Task: estimate the r²SCAN result for Ir3Sc4 (0001) (R-3m) (21.9 Å slab).
Answer: vacuum work function 2.86 eV

Q: What does GGA-PBEsol give for SnTa8 (100) (I4/mmm) (4.9 Å slab)?
A: The vacuum work function is 3.74 eV.

Q: What does HISS give for a (100) slab of Sn4Rh3 (thickness ~12 Å, Co replacing the outermost Rh atoms) (remark: doubtful)?
A: The vacuum work function is 4.07 eV.

Task: estimate the HSE06+D3(BJ) result for a sheet of HfTa2Se6 (C2/m) (1 layer).
Answer: vacuum work function 4.96 eV

Q: What does LDA give for the (010) surface of La3Ni4Ga2 (C2/m) (8.4 Å film)?
A: The vacuum work function is 3.46 eV.

Q: What does GGA-PBEsol give for Mo5W4Zr (110) (P4/mmm) (4.5 Å slab)?
A: The vacuum work function is 4.50 eV.

Q: What does HSE give for InRuLa (10-10) (P-62m) (12.9 Å slab)?
A: The vacuum work function is 2.63 eV.

Task: estimate the HISS result for PdMg2 (100) (I4/mcm) (12.6 Å slab).
Answer: vacuum work function 3.34 eV

Q: What does r²SCAN give for Mo6Ta (10-11) (R-3m) (7.6 Å slab)?
A: The vacuum work function is 4.03 eV.

Q: What does r²SCAN give for Cu8Co (100) (I4/mmm) (11.3 Å slab)?
A: The vacuum work function is 4.43 eV.

Q: What does r2SCAN+SOC give for the (100) surface of SrRuP (P4/nmm) (6.0 Å film)?
A: The vacuum work function is 3.30 eV.

Task: estimate the r²SCAN result for AuPd2Zr2 (001) (Cmcm) (7.3 Å slab).
Answer: vacuum work function 3.97 eV

Q: What does r²SCAN give for a (100) slab of Pd3W (thickness ≈ 9 Å, indexed as {0001} in the underlying hexagonal cell)?
A: The vacuum work function is 5.10 eV.

Q: What does LDA give for eta-Ti3N2 (11-20) (8.9 Å slab)?
A: The vacuum work function is 3.17 eV.

Q: What does HSE give for a (100) slab of AuNb2 (~8 Å thick)?
A: The vacuum work function is 3.66 eV.

Q: What does WC give for HfPo (11-20) (P6_3/mmc) (7.4 Å slab)?
A: The vacuum work function is 3.66 eV.

Task: estimate the HSE result for a (11-20) slab of Ni2Pt7 (approx. thickness: 7 Å, orientation: {211} (parent cubic basis), substitution: Au for outermost Pt) (remark: doubtful).
Answer: vacuum work function 5.03 eV

Q: What does HISS give for Cu4Ti3Ge2 (10-10) (P-62m) (15.9 Å slab)?
A: The vacuum work function is 3.61 eV.

Q: What does HSE give for the (110) surface of HfRu2Ge (Fm-3m) (6.6 Å film)?
A: The vacuum work function is 4.16 eV.

Task: estimate the r2SCAN+D3(BJ) result for BiMg8 (101) (I4/mmm) (12.1 Å slab).
Answer: vacuum work function 3.56 eV

Task: estimate the GGA-PBEsol result for a (110) film of Ta3Pt4 (about 7 Å thick, with Mo for the outermost Ta).
Answer: vacuum work function 4.96 eV

Task: estimate the TM result for a (010) slab of Ga (elemental gallium) (Cmcm) (4.0 Å slab).
Answer: vacuum work function 4.49 eV
As measured, Ga (orthorhombic, Cmce) has a work function of 4.2 eV.

Q: What does SG4 give for a (110) slab of GaRuMg (~14 Å thick)?
A: The vacuum work function is 4.14 eV.

Q: What does HISS+SOC give for MoTa2Ge2Si4 (001) (C2) (19.8 Å slab)?
A: The vacuum work function is 4.29 eV.